First-principles data

compound; space group; case; theory; result
Ga2Cu2Se3S; C2, #5; -; DD-r²SCANH with spin-orbit coupling; lowest direct band-to-band transition energy minus band gap in DD-r2SCANH 0.00 eV
TiS; P-6m2; -; r²SCAN+rVV10; K_0 153 GPa
Ta3Se; P4/nmm; wavelength: 633, thickness: 10; r²SCAN, from the optical spectrum; free-carrier plasma frequency ω_p 3.94 eV
HfAsH; P-6m2, #187; -; QSGW; QSGW direct band gap 0.42 eV
Cr2Fe5Li5O12; C2, #5; -; r²SCAN+U; K_0 152 GPa
Sr2Li2Ge5O13; P-1, #2; -; r2SCAN meta-GGA; "crystallographic density D_x 4.07 g/cm^3; energy relative to the most stable decomposition products 38 meV atom⁻¹; cohesive energy (E_coh) 5.06 eV per atom"
In3Ni2Sc3; P-62m, #189; -; r2SCAN meta-GGA; "electrical resistivity due to phonon scattering at 300 K in the direction of highest conductivity, calculated with r²SCAN 18.89 micro-ohm cm; ratio of the largest to the smallest principal resistivity calculated with r2SCAN 2.87; ρ_ph(77 K) from Ziman's formula with r2SCAN 5.70 micro-ohm cm; phonon-limited temperature coefficient of resistivity α (r2SCAN, 300 K) 0.357 % per K; Drude momentum relaxation time at T = 300 K calculated with r²SCAN 9.3 fs; unscreened plasma frequency ω_p from the r²SCAN functional 3.97 eV"
HfZr3N; Pmn21; -; r2SCAN meta-GGA; magnetic moment 0.00 μB/atom